formula, case, theory, remark, result
the reaction cyclo[CCHCHCHCHCH]* → CHCHCHCCHCH* on Ru(10-11), -, harmonic transition-state theory on rev-vdW-DF2, this method missed its lab check on barriers, log10 of the forward rate constant in s⁻¹ (200 °C) 2.4; log10 of the forward rate constant in s⁻¹ (300 °C) 4.3; log10 of the forward rate constant in s⁻¹ (400 °C) 5.7; log10 of the backward rate constant in s⁻¹ (300 °C) 2.9
CH3C(CH)CH3* → CH3C(CH)CH2* + H* on Cu(111), -, harmonic transition-state theory on rev-vdW-DF2, this method missed its lab check on barriers, "log10 of the forward rate constant in s⁻¹ (200 °C) 2.4; log10 of the forward rate constant in s⁻¹ (300 °C) 4.1; log10 of the forward rate constant in s⁻¹ (400 °C) 5.4; log10 of the backward rate constant in s⁻¹ (300 °C, per site at unit coverages) 7.1"
SiF3* → SiF2* + F* on Ir(111), -, harmonic transition-state theory on r2SCAN+rVV10//rev-vdW-DF2, the same calculation in rev-vdW-DF2 missed its lab check on barriers, "log10 of the forward rate constant in s⁻¹ (200 °C) -3.9; log10 of the forward rate constant in s⁻¹ (300 °C) -0.9; log10 of the forward rate constant in s⁻¹ (400 °C) 1.2; log10 of the backward rate constant in s⁻¹ (300 °C, per site at unit coverages) 8.8"
MoOBr* → MoO* + Br* on Mo(111), -, harmonic transition-state theory on rev-vdW-DF2, this method missed its lab check on barriers, "log10 of the forward rate constant in s⁻¹ (200 °C) 9.1; log10 of the forward rate constant in s⁻¹ (300 °C) 9.8; log10 of the forward rate constant in s⁻¹ (400 °C) 10.3; log10 of the backward rate constant in s⁻¹ (300 °C, per site at unit coverages) 8.7"
the reaction Rh(CH2CHCH2)(CH2CCH2)* → Rh(CH2CHCH2)* + CH2CCH2* on Si-terminated MnP-type RhSi(011) (axes b < a < c), -, harmonic transition-state theory on optB88-vdW//rev-vdW-DF2, the same calculation in rev-vdW-DF2 missed its lab check on barriers, "log10 of the forward rate constant in s⁻¹ (200 °C) 3.3; log10 of the forward rate constant in s⁻¹ (300 °C) 5.0; log10 of the forward rate constant in s⁻¹ (400 °C) 6.2; log10 of the backward rate constant in s⁻¹ (300 °C, per site at unit coverages) 4.4"
RhH* + H* → Rh* + H2* over the Al/Rh-terminated RhAl (110) surface, -, harmonic transition-state theory on r2SCAN+rVV10//rev-vdW-DF2, "the same calculation in rev-vdW-DF2 missed its lab check on barriers; only an estimate, as no saddle converged", "log10 of the forward rate constant in s⁻¹ (200 °C, per site at unit coverages) -1.4; log10 of the forward rate constant in s⁻¹ (300 °C, per site at unit coverages) 1.0; log10 of the forward rate constant in s⁻¹ (400 °C, per site at unit coverages) 2.6; log10 of the backward rate constant in s⁻¹ (300 °C, per site at unit coverages) 5.0"
reaction Ti(CH3)2Cp2* → Ti(CH3)2(Cp)* + (Cp)* on Al-terminated Al3Ti(110), -, harmonic transition-state theory on RPBE//rev-vdW-DF2, "it probably has a faster way to split; only an estimate, as no saddle converged; the reactant is unbound in this method, so this means little", log10 of the forward rate constant in s⁻¹ (200 °C) -5.8; log10 of the forward rate constant in s⁻¹ (300 °C) -2.2; log10 of the forward rate constant in s⁻¹ (400 °C) 0.4
OBO* → BO* + O* on Rh(111), -, harmonic transition-state theory on rev-vdW-DF2, this method missed its lab check on barriers, "log10 of the forward rate constant in s⁻¹ (200 °C) -1.7; log10 of the forward rate constant in s⁻¹ (300 °C) 0.8; log10 of the forward rate constant in s⁻¹ (400 °C) 2.5; log10 of the backward rate constant in s⁻¹ (300 °C, per site at unit coverages) 4.5"
"H loss from SiH2Cl* to give SiHCl* and H* on Si-terminated C49-TiSi2(021) (a axis shortest, b axis longest)", -, harmonic transition-state theory on r2SCAN+rVV10//rev-vdW-DF2, "the same calculation in rev-vdW-DF2 missed its lab check on barriers; the barrier may be too low, as DFT didn't follow the whole path", "log10 of the forward rate constant in s⁻¹ (200 °C) 7.1; log10 of the forward rate constant in s⁻¹ (300 °C) 8.2; log10 of the forward rate constant in s⁻¹ (400 °C) 8.9; log10 of the backward rate constant in s⁻¹ (300 °C, per site at unit coverages) 5.4"
the reaction cyclo[C(CH2CH3)(SiH2)CHCHCHCH]* → cyclo[C(CH2CH3)(SiH)CHCHCHCH]* + H* on Si-terminated IrSi(011) (axes b < a < c), -, harmonic transition-state theory on rev-vdW-DF2, this method missed its lab check on barriers; the saddle has no imaginary mode on a rigid slab, "log10 of the forward rate constant in s⁻¹ (200 °C) 11.3; log10 of the forward rate constant in s⁻¹ (300 °C) 11.6; log10 of the forward rate constant in s⁻¹ (400 °C) 11.8; log10 of the backward rate constant in s⁻¹ (300 °C, per site at unit coverages) 10.6"
reaction Ni(CH3CH(CH3)NCHCNCH(CH3)CH3)(iPr-dad)* → Ni(iPr-dad)* + CH3CH(CH3)NCHCNCH(CH3)CH3* on Si-terminated NiSi2(111), "iPr-dad: 1,4-diisopropyl-1,4-diazabutadiene", harmonic transition-state theory on RPBE//rev-vdW-DF2, -, "log10 of the forward rate constant in s⁻¹ (200 °C) 0.1; log10 of the forward rate constant in s⁻¹ (300 °C) 2.3; log10 of the forward rate constant in s⁻¹ (400 °C) 3.9; log10 of the backward rate constant in s⁻¹ (300 °C, per site at unit coverages) -4.1"
O loss from MoOBr2* to give MoBr2* and O* on the Si-terminated (10-11) facet of hexagonal-phase MoSi2, -, harmonic transition-state theory on RPBE//rev-vdW-DF2, -, "log10 of the forward rate constant in s⁻¹ (200 °C) 3.2; log10 of the forward rate constant in s⁻¹ (300 °C) 4.9; log10 of the forward rate constant in s⁻¹ (400 °C) 6.1; log10 of the backward rate constant in s⁻¹ (300 °C, per site at unit coverages) 5.2"
Langmuir–Hinshelwood reaction of Ta(CH3)(NH2)Cl2* with H* yielding Ta(NH2)Cl2* and CH4* on N-terminated epsilon-TaN(10-11), -, harmonic transition-state theory on RPBE//rev-vdW-DF2, "a lower path, on which other bonds change too, may exist; a much lower path may exist", "log10 of the forward rate constant in s⁻¹ (200 °C, per site at unit coverages) -2.6; log10 of the forward rate constant in s⁻¹ (300 °C, per site at unit coverages) 0.2; log10 of the forward rate constant in s⁻¹ (400 °C, per site at unit coverages) 2.3; log10 of the backward rate constant in s⁻¹ (300 °C, per site at unit coverages) -0.1"
bond-breaking step that turns adsorbed Ti(C6H6)(NH3) into adsorbed Ti(C6H6)(NH2) plus hydrogen adatom on N/Ti-terminated TiN(100), -, harmonic transition-state theory on rev-vdW-DF2, this method missed its lab check on barriers, "log10 of the forward rate constant in s⁻¹ (200 °C) 9.8; log10 of the forward rate constant in s⁻¹ (300 °C) 10.2; log10 of the forward rate constant in s⁻¹ (400 °C) 10.6; log10 of the backward rate constant in s⁻¹ (300 °C, per site at unit coverages) 4.7"
reaction Al(Me-amd)(CH3)2* → Al(Me-amd)(CH3)* + CH3* on Al-terminated θ-CuAl2(001), "Me-amd: N,N'-dimethylacetamidinate", harmonic transition-state theory on RPBE//rev-vdW-DF2, "no saddle, as the path falls straight to the products", "log10 of the forward rate constant in s⁻¹ (200 °C) 6.4; log10 of the forward rate constant in s⁻¹ (300 °C) 7.3; log10 of the forward rate constant in s⁻¹ (400 °C) 7.9; log10 of the backward rate constant in s⁻¹ (300 °C, per site at unit coverages) 3.7; log10 of the reaction probability per collision from the gas (300 °C) -14.7"
the reaction SiF2CH3* → SiFCH3* + F* on Ni/Si-terminated NiSi(111), -, harmonic transition-state theory on rev-vdW-DF2, this method missed its lab check on barriers, "log10 of the forward rate constant in s⁻¹ (200 °C) 6.1; log10 of the forward rate constant in s⁻¹ (300 °C) 7.2; log10 of the forward rate constant in s⁻¹ (400 °C) 7.9; log10 of the backward rate constant in s⁻¹ (300 °C, per site at unit coverages) 4.6"
step TaI5* + Al* → TaI4* + AlI* on Al3Ta(110) with Al termination, -, harmonic transition-state theory on optB88-vdW//rev-vdW-DF2, "the same calculation in rev-vdW-DF2 missed its lab check on barriers; close to its periodic image, so may depend on the cell's size", "log10 of the forward rate constant in s⁻¹ (200 °C, per site at unit coverages) 11.9; log10 of the forward rate constant in s⁻¹ (300 °C, per site at unit coverages) 11.9; log10 of the forward rate constant in s⁻¹ (400 °C, per site at unit coverages) 12.0"
surface reaction C2H6* → C2H5* + H* on the Ni-terminated δ-Ni2Si(100) surface (axes b < a < c), -, harmonic transition-state theory on RPBE//rev-vdW-DF2, -, "log10 of the forward rate constant in s⁻¹ (200 °C) 3.8; log10 of the forward rate constant in s⁻¹ (300 °C) 5.3; log10 of the forward rate constant in s⁻¹ (400 °C) 6.4; log10 of the backward rate constant in s⁻¹ (300 °C, per site at unit coverages) 10.4; log10 of the reaction probability per collision from the gas (300 °C) -10.4"
reaction TaCp(CO)4* → Ta(CO)4* + (Cp)* on Si-terminated TaSi2(10-12), -, harmonic transition-state theory on optB88-vdW//rev-vdW-DF2, the same calculation in rev-vdW-DF2 missed its lab check on barriers; the surface itself rearranges; DFT didn't follow the whole path, "log10 of the forward rate constant in s⁻¹ (200 °C) 3.0; log10 of the forward rate constant in s⁻¹ (300 °C) 4.9; log10 of the forward rate constant in s⁻¹ (400 °C) 6.2; log10 of the backward rate constant in s⁻¹ (300 °C, per site at unit coverages) -0.7; log10 of the reaction probability per collision from the gas (300 °C) -4.6"
dissociation of adsorbed SiCl2I2 into SiClI2* and Cl* on Si-terminated t-WSi2(112) (tetragonal), -, harmonic transition-state theory on optB88-vdW//rev-vdW-DF2, the same calculation in rev-vdW-DF2 missed its lab check on barriers; an adsorbate has partly split; further bonds break past the saddle, log10 of the forward rate constant in s⁻¹ (200 °C) 4.2; log10 of the forward rate constant in s⁻¹ (300 °C) 5.7; log10 of the forward rate constant in s⁻¹ (400 °C) 6.8
BN(CH3)2* → N(CH3)2* + B* on W(110), -, harmonic transition-state theory on optB88-vdW//rev-vdW-DF2, the same calculation in rev-vdW-DF2 missed its lab check on barriers, "log10 of the forward rate constant in s⁻¹ (200 °C) -0.4; log10 of the forward rate constant in s⁻¹ (300 °C) 1.9; log10 of the forward rate constant in s⁻¹ (400 °C) 3.6; log10 of the backward rate constant in s⁻¹ (300 °C, per site at unit coverages) 5.8"
CH3N(CH3)CH2CHN(CH3)CH3* → CH3N(CH3)CH2CN(CH3)CH3* + H* on Ni(111), -, harmonic transition-state theory on rev-vdW-DF2, this method missed its lab check on barriers, "log10 of the forward rate constant in s⁻¹ (200 °C) 9.4; log10 of the forward rate constant in s⁻¹ (300 °C) 10.1; log10 of the forward rate constant in s⁻¹ (400 °C) 10.6; log10 of the backward rate constant in s⁻¹ (300 °C, per site at unit coverages) 6.6"
reaction AlCpCl2* → AlCl2* + (Cp)* on Al-terminated γ-TiAl(110), -, harmonic transition-state theory on r2SCAN+rVV10//rev-vdW-DF2, the same calculation in rev-vdW-DF2 missed its lab check on barriers; the slab's lower magnetic state isn't used, "log10 of the forward rate constant in s⁻¹ (200 °C) 8.5; log10 of the forward rate constant in s⁻¹ (300 °C) 9.3; log10 of the forward rate constant in s⁻¹ (400 °C) 9.8; log10 of the backward rate constant in s⁻¹ (300 °C, per site at unit coverages) 10.0; log10 of the reaction probability per collision from the gas (300 °C) 0.0"
the reaction CH3CH(CH3)NCCHNC(CH3)CH3* → CH3CH(CH3)NCCH* + CH3C(CH3)N* on Co/Si-terminated CoSi(100), -, harmonic transition-state theory on rev-vdW-DF2, "this method missed its lab check on barriers; the barrier may be too low, as DFT didn't follow the whole path", "log10 of the forward rate constant in s⁻¹ (200 °C) -1.3; log10 of the forward rate constant in s⁻¹ (300 °C) 1.3; log10 of the forward rate constant in s⁻¹ (400 °C) 3.1; log10 of the backward rate constant in s⁻¹ (300 °C, per site at unit coverages) -2.0; log10 of the reaction probability per collision from the gas (300 °C) 0.0"